Computed values

Formula & Theory & Remark & Result \\
\hline
cubic Ta3Al2C(100)/rhombohedral RbSmS2(0001) stack & r²SCAN+rVV10 with HSE06 band edges & this method failed a lab check: a barrier's change between two metals on one substrate; 4f levels left out & electron injection barrier 1.66 eV; hole injection barrier 1.43 eV \\
Ag alloyed with Al (T = 650 K) & r2SCAN & - & grain-boundary segregation free energy ΔG_seg -0.144 eV; segregation energy at the most favourable site -0.236 eV; solute-induced volume change ΔV per solute atom -2.46 Å3 \\
film of orthorhombic Na3AgO2(112) on cubic GaAs(110) & r²SCAN+rVV10 with HSE06 band edges & - & VBO (Na3AgO2 − GaAs) -0.335 eV; CBO (Na3AgO2 − GaAs) 0.654 eV \\
SiGe (Ge content 62.5%)–SiGe (Ge content 18.75%) heterointerface on Ge(001) & HSE06 + spin-orbit coupling & - & CBO (Si0.8125Ge0.1875 − Si0.375Ge0.625) -0.414 eV; VBO (Si0.375Ge0.625 − Si0.8125Ge0.1875) 0.208 eV; calculated band gap E_g of Si0.375Ge0.625 0.719 eV; calculated band gap E_g of Si0.8125Ge0.1875 0.513 eV \\
ML InSe on an AuIn2(111) electrode & r²SCAN+rVV10 with HSE06 band edges & this method failed a lab check: a barrier's change between two contacts, against spectra & electron injection barrier 0.199 eV; hole injection barrier 2.21 eV \\
Os contact on AlGaSb2(110) & r2SCAN & - & interfacial energy 1.44 J/m² \\
film of orthorhombic BaZnF4(010) on cubic BaSnO3(100), coincidence cell 3 & r²SCAN+rVV10 with HSE06 band edges & - & VBO (BaZnF4 − BaSnO3) -1.57 eV; CBO (BaZnF4 − BaSnO3) 3.01 eV \\
film of tetragonal LiOH(001) on cubic SrO(100) & r²SCAN+rVV10 with HSE06 band edges & - & VBO (LiOH − SrO) -1.88 eV; CBO (LiOH − SrO) -0.464 eV \\